First-principles data

Ta2WCN2 (No. 156) was studied in PBE, where its computed band gap equals 0.00 eV.

Sn4Ge7Si (P3m1) was studied in PBE, where its computed band gap equals 0.00 eV.

Within HSE06@PBE, CdBi2Sb2Te7 (No. 156) is found to have a computed band gap of 0.44 eV.

Within GW (G0W0 from PBE), the indium aluminum antimonide InAlSb2 (No. 156) (+2% [11-20] uniaxial strain) is found to have a computed band gap of 0.78 eV.

the calcium tin telluride Ca3Sn2Te7 (No. 139) (at p = 2 GPa) was studied in r²SCAN, where its computed band gap equals 0.00 eV.

Within PBE+D4, Ga4AsSb3 (No. 38) (-0.5% [010] uniaxial strain) is found to have a computed band gap of 0.00 eV. Measurements on unstrained GaAs0.25Sb0.75 (alloy, F-43m) find a band gap of 0.68 eV (polycrystal, 300 K, optical).

Within HSE06, the titanium chloride TiCl4 (No. 15) is found to have a computed band gap of 3.64 eV.

Within LDA, W5S6Se4 (No. 8) (biaxially strained by -0.8% in the (001) plane) is found to have a computed band gap of 0.96 eV.

Within PBE0@PBE, SnGe3O8 (No. 12) (+1% equibiaxial strain in (001), other strain components zero) is found to have a computed band gap of 3.06 eV.

Within HSE06@PBE, the sodium platinum oxide Na2PtO6 (No. 148) (at p = 6 GPa) is found to have a computed band gap of 3.12 eV.

An ultrathin sheet of tin oxide SnO2 (uniaxial ΔL/L0 = +2% along the in-plane direction orthogonal to a shortest lattice vector) was studied in HSE06, where its computed band gap equals 4.31 eV.

Ga4TeSe2S (No. 156) (biaxially strained by -4.5% in the (0001) plane) was studied in GW (G0W0 from PBE), where its computed band gap equals 0.82 eV.

Within HSEsol, the silver chromium zirconium telluride AgCrZrTe4 (No. 10) is found to have a computed band gap of 0.00 eV.

Within GW (G0W0 from PBE), orthorhombic GeS (Pnma) (+2% uniaxial strain along [001]) is found to have a computed band gap of 1.50 eV. In experiments on unstrained GeS (Pnma), the band gap is 1.65 eV.

the niobium zirconium oxide NbZrO4 (No. 31) was studied in MS2, where its computed band gap equals 0.00 eV.

the rubidium niobium oxide RbNbO3 (No. 38) (using the KNbO3 cell parameters) was studied in GW (G0W0 from PBEsol), where its computed band gap equals 3.42 eV.